WMoP2As2 (Cm), biaxially strained by +1% in the (100) plane / r2SCAN meta-GGA / density of states N(E) averaged over approximately E_F ± 0.2 eV: 0.174 states/eV per atom / strain energy per atom: 3.334 meV atom⁻¹ / average of the two in-plane principal stresses (tension taken as positive): 3.416 GPa
LiAg3Pd2H4 (Amm2), +2% uniaxial strain along [100] / DFT (PBE) / density of states N(E) averaged over approximately E_F ± 0.2 eV: 0.130 states/eV per atom / strain energy per atom: 0.709 meV atom⁻¹ / longitudinal stress in uniaxial tension (+) or compression (−): 1.112 GPa
TaHfCN (P3m1), keeping the TaNbCN lattice / DFT-LDA / density of states N(E) averaged over approximately E_F ± 0.2 eV: 0.620 states/eV per atom / mean magnitude of the group velocity on the Fermi surface: 3.378 10⁵ m/s
Be2TaVC2 (P-6m2), keeping the Be2TaVB2 lattice / DFT-LDA / density of states N(E) averaged over approximately E_F ± 0.2 eV: 0.483 states/eV per atom
Cu3PdN (Pm-3m), +3% biaxial strain in the (110) plane / rSCAN / density of states N(E) averaged over approximately E_F ± 0.2 eV: 0.098 states/eV per atom
CdI2-type germanium(IV) selenide, keeping the SnSe2 lattice / DFT-LDA (remark: doubtful) / density of states N(E) averaged over approximately E_F ± 0.2 eV: 0.366 states/eV per atom
Ti3VO6 (Pm), uniaxial [010] strain of +2% / SCAN / density of states N(E) averaged over approximately E_F ± 0.2 eV: 0.318 states/eV per atom / DOS spin polarization near E_F: -26.71 % / largest single-site spin moment (m_max): 1.738 μ_B
Co2RuCu (P-6m2) / DFT-LDA / density of states N(E) averaged over approximately E_F ± 0.2 eV: 1.016 states/eV per atom / mean magnitude of the group velocity on the Fermi surface: 3.173 10⁵ m/s / DOS spin polarization near E_F: -20.74 % / largest single-site spin moment (m_max): 1.152 μ_B